DFT results

Calculations on a (110)-oriented film of MnPt$_2$Al (t ≈ 12 Å, outermost Al atoms replaced with In) with GGA-PBEsol yield a nearest-neighbor distance averaged over all atoms of 2.601 Å, a thickness between the outermost atoms of 11.34 Å and a distance from a substituted site to the nearest host atom in the film of 2.733 Å.

Calculations on a freestanding sheet of MoReS$_3$Te [Pmn2$_1$, orthorhombic] (2-layer stack) with r2SCAN+D3(BJ) yield a nearest-neighbor distance averaged over all atoms of 2.444 Å, a thickness between the outermost atoms of 9.781 Å and an avg. interlayer spacing of 6.383 Å.

With r²SCAN, we obtain for the (100) surface of BaAu$_2$AgGa [I$\bar{4}$m2, tetragonal] (8.9 Å thick) a nearest-neighbor distance averaged over all atoms of 2.779 Å, a film thickness measured between the outermost atomic centers of 6.812 Å and a minimum interatomic distance of 2.582 Å.

Calculations on the (110) surface of CsKAgSb [Ama2] (12.8 Å film) with r²SCAN yield a nearest-neighbor distance averaged over all atoms of 3.142 Å, a film thickness measured between the outermost atomic centers of 12.23 Å and a minimum interatomic distance of 2.653 Å.

With r²SCAN, we obtain for the (010) surface of La6Ru2Zn [C2/m] (5.2 Å film) a nearest-neighbor distance averaged over all atoms of 2.683 Å, a film thickness measured between the outermost atomic centers of 3.591 Å and a minimum interatomic distance of 2.576 Å.

Calculations on a (100)-oriented film of Pd$_5$Au$_7$ (thickness ≈ 13 Å, indexed as {10-12} in the underlying hexagonal cell, Cd substituted for the outermost Au) with GGA-PBEsol yield a nearest-neighbor distance averaged over all atoms of 2.785 Å, a thickness between the outermost atoms of 11.23 Å and a distance from a substituted site to the nearest host atom in the film of 2.804 Å.

Calculations on the (010) surface of GaO [Immm, orthorhombic] (7.9 Å thick) with HSE yield a nearest-neighbor distance averaged over all atoms of 1.921 Å, a film thickness measured between the outermost atomic centers of 5.944 Å and a minimum interatomic distance of 1.895 Å.

Calculations on a freestanding sheet of NbMoS$_4$ [Cm, monoclinic] (2-layer stack) with r2SCAN+D3(BJ) yield a nearest-neighbor distance averaged over all atoms of 2.419 Å, a thickness between the outermost atoms of 9.154 Å and an avg. interlayer spacing of 6.036 Å.

With r²SCAN, we obtain for the (010) surface of Ta$_3$Mo [P2$_1$/m, monoclinic] (9.2 Å thick) a nearest-neighbor distance averaged over all atoms of 2.696 Å, a film thickness measured between the outermost atomic centers of 6.881 Å and a minimum interatomic distance of 2.678 Å.

With r²SCAN, we obtain for the (010) surface of Pd$_5$CuGa$_6$ [Cmmm, orthorhombic] (19.5 Å thick) a nearest-neighbor distance averaged over all atoms of 2.612 Å, a film thickness measured between the outermost atomic centers of 17.66 Å and a minimum interatomic distance of 2.553 Å.

Calculations on the (101) surface of ordered Ta$_{0.2}$Nb$_{0.8}$Mn [P4/mmm, tetragonal] (11.9 Å thick) with r²SCAN yield a nearest-neighbor distance averaged over all atoms of 2.526 Å, a film thickness measured between the outermost atomic centers of 11.12 Å and a minimum interatomic distance of 2.359 Å.

Calculations on a (001)-oriented film of Zn$_3$In (t ≈ 8 Å, outermost In atoms replaced with Pb) with GGA-PBEsol yield a nearest-neighbor distance averaged over all atoms of 2.623 Å, a thickness between the outermost atoms of 7.280 Å and a distance from a substituted site to the nearest host atom in the film of 2.877 Å.

With r²SCAN, we obtain for the (110) surface of V$_2$MoPd [P4/mmm, tetragonal] (10.8 Å thick) a nearest-neighbor distance averaged over all atoms of 2.533 Å, a film thickness measured between the outermost atomic centers of 8.581 Å and a minimum interatomic distance of 2.476 Å.

Calculations on the (100) surface of Pd$_4$Au$_3$Al [I4/mmm, tetragonal] (8.2 Å thick) with r²SCAN yield a nearest-neighbor distance averaged over all atoms of 2.648 Å, a film thickness measured between the outermost atomic centers of 6.464 Å and a minimum interatomic distance of 2.556 Å.

Calculations on the (110) surface of chalcopyrite CuGaTe$_2$ [I$\bar{4}$2d, tetragonal] (8.5 Å thick) with GGA-PBEsol yield a nearest-neighbor distance averaged over all atoms of 2.531 Å, a film thickness measured between the outermost atomic centers of 6.992 Å and a minimum interatomic distance of 2.474 Å.

Calculations on the (11-20) surface of In4N3As [P3m1] (3.7 Å film) with r²SCAN yield a nearest-neighbor distance averaged over all atoms of 2.117 Å, a film thickness measured between the outermost atomic centers of 3.423 Å and a minimum interatomic distance of 2.049 Å.

With r2SCAN+D3(BJ), we obtain for a freestanding sheet of SbTeCl [P3m1, trigonal] (layer number N = 1) a nearest-neighbor distance averaged over all atoms of 2.905 Å, a thickness between the outermost atoms of 3.321 Å and an a-axis length of 4.156 Å.

With r²SCAN, we obtain for the (11$\bar{2}$0) surface of RbMoTeO$_6$ [P312, trigonal] (8.0 Å thick) a nearest-neighbor distance averaged over all atoms of 1.942 Å, a film thickness measured between the outermost atomic centers of 7.943 Å and a minimum interatomic distance of 1.706 Å.

With r²SCAN, we obtain for the (11$\bar{2}$0) surface of SrAl$_2$As$_2$ [P6$_3$/mmc, hexagonal] (8.0 Å thick) a nearest-neighbor distance averaged over all atoms of 2.534 Å, a film thickness measured between the outermost atomic centers of 6.244 Å and a minimum interatomic distance of 2.352 Å.

With r²SCAN, we obtain for the (11-20) surface of LuCuSi [P63/mmc] (8.1 Å film) a nearest-neighbor distance averaged over all atoms of 2.482 Å, a film thickness measured between the outermost atomic centers of 6.162 Å and a minimum interatomic distance of 2.300 Å.

Calculations on the (100) surface of SrSiAs2O8 [C2/m] (3.9 Å film) with r²SCAN yield a nearest-neighbor distance averaged over all atoms of 1.753 Å, a film thickness measured between the outermost atomic centers of 3.081 Å and a minimum interatomic distance of 1.651 Å.

Calculations on the (100) surface of NbPd [C2/m, monoclinic] (4.5 Å thick) with r²SCAN yield a nearest-neighbor distance averaged over all atoms of 2.631 Å, a film thickness measured between the outermost atomic centers of 2.174 Å and a minimum interatomic distance of 2.620 Å.

Calculations on the (110) surface of NbMo$_3$ [Fm$\bar{3}$m, cubic] (8.9 Å thick) with r²SCAN yield a nearest-neighbor distance averaged over all atoms of 2.668 Å, a film thickness measured between the outermost atomic centers of 6.734 Å and a minimum interatomic distance of 2.636 Å.

Calculations on the (11$\bar{2}$0) surface of Pd$_2$NiGe$_4$ [R$\bar{3}$m, rhombohedral] (7.7 Å thick) with r²SCAN yield a nearest-neighbor distance averaged over all atoms of 2.393 Å, a film thickness measured between the outermost atomic centers of 6.297 Å and a minimum interatomic distance of 2.303 Å.

Calculations on the (10$\bar{1}$0) surface of Li$_2$TeF$_6$ [P$\bar{3}$1m, trigonal] (13.1 Å thick) with GGA-PBEsol yield a nearest-neighbor distance averaged over all atoms of 1.970 Å, a film thickness measured between the outermost atomic centers of 11.68 Å and a minimum interatomic distance of 1.846 Å.

With GGA-PBEsol, we obtain for a (10$\bar{1}$0)-oriented film of SrAl (t ≈ 12 Å, outermost Al atoms replaced with Ga) a nearest-neighbor distance averaged over all atoms of 2.922 Å, a thickness between the outermost atoms of 9.893 Å and a distance from a substituted site to the nearest host atom in the film of 2.405 Å.

Calculations on the (010) surface of Cd$_4$ZnS$_3$Se$_2$ [Cm, monoclinic] (4.1 Å thick) with HSE yield a nearest-neighbor distance averaged over all atoms of 2.410 Å, a film thickness measured between the outermost atomic centers of 2.958 Å and a minimum interatomic distance of 2.255 Å.

Calculations on the (10$\bar{1}$1) surface of FePt$_4$ [R$\bar{3}$m, rhombohedral] (9.4 Å thick) with r²SCAN yield a nearest-neighbor distance averaged over all atoms of 2.602 Å, a film thickness measured between the outermost atomic centers of 9.083 Å and a minimum interatomic distance of 2.546 Å.

With r²SCAN, we obtain for the (010) surface of HfGeO$_4$ [Cmmm, orthorhombic] (9.9 Å thick) a nearest-neighbor distance averaged over all atoms of 1.932 Å, a film thickness measured between the outermost atomic centers of 9.115 Å and a minimum interatomic distance of 1.843 Å.

With GGA-PBEsol, we obtain for the (10-10) surface of Bi2SbTe [R-3m] (8.0 Å film) a nearest-neighbor distance averaged over all atoms of 3.013 Å, a film thickness measured between the outermost atomic centers of 7.190 Å and a minimum interatomic distance of 2.979 Å.

Calculations on the (11$\bar{2}$0) surface of CaYPt$_4$In$_2$ [P$\bar{6}$m2, hexagonal] (11.3 Å thick) with r²SCAN yield a nearest-neighbor distance averaged over all atoms of 2.772 Å, a film thickness measured between the outermost atomic centers of 9.341 Å and a minimum interatomic distance of 2.689 Å.

With r²SCAN, we obtain for the (001) surface of Y$_3$Ag$_8$ [C2/m, monoclinic] (10.9 Å thick) a nearest-neighbor distance averaged over all atoms of 2.917 Å, a film thickness measured between the outermost atomic centers of 9.305 Å and a minimum interatomic distance of 2.876 Å.